N on O's site in amorphous InGaZnO4, at an O site originally bonded to In at 2.06 Å, Zn at 2.16 Å, In at 2.21 Å, In at 2.24 Å by DD-PBE0 (remark: a learned potential made the glass; not checked against measurements, and a related check on crystals missed; a single hole may be bound too weakly; one site in one model; includes a lasting rearrangement of the glass) -> transition level below conduction band (0/-1) 1.45 eV, transition level above valence band (0/-1) 2.06 eV